We ran HSE on monoclinic Ti₄Co₃IrGe₄ (Pm, No. 6) and found that its volume is 13.9 Å3/atom.
We ran r²SCAN on the (101) surface of Zr5Ru4Ni (P4/mmm) (9.5 Å film) and found that its ⟨dNN⟩ is 2.627 Å, its slab thickness between the outermost nuclei is 8.573 Å and its min. internuclear distance is 2.498 Å.
When a neutral Se monovacancy (site 5 of 5) in monoclinic Nb₂Se₉ (C2/c, No. 15) (Se-rich case, periodic cell with 44 atoms) is calculated with r2SCAN+D3(BJ), the defect formation enthalpy ΔHf is 1.01 eV.
We ran GGA-PBEsol on a (100) slab of monoclinic BaZrWN₄ (P2₁/m, No. 11) (t_film = 10.9 Å) and found that its electron affinity is 3.30 eV.
We ran vdW-DF2 on tetragonal TiAu₂ (I4/mmm, No. 139) and found that its calculated band gap is 0.00 eV.
We ran r²SCAN on triclinic Ir₇SbSi₁₀ (P1, No. 1) (dopants far apart) (remark: doubtful: the reference from which the result counts may be unsound) and found that its pairwise interaction energy ΔE_int (positive = repulsive) is -0.770 eV.
When P on the S site (site 1 of 2) in trigonal SnPt₃S₄Se₄ (P3̄m1, No. 164) (1/16 substitution) is calculated with SCAN+rVV10 (remark: doubtful: it includes the strain energy of another functional's geometry), the ΔE_sub is 0.51 eV.
We ran r²SCAN on a neutral Ga monovacancy in trigonal LaCuGa (P31m, No. 157) (27-atom supercell, elemental reference states) and found that its defect formation enthalpy ΔHf is 1.98 eV.